Simulation summary

Q: What does PBE give for elemental silicon?
A: The energy referenced to the white-tin (A5) structure is -290.1 meV atom⁻¹.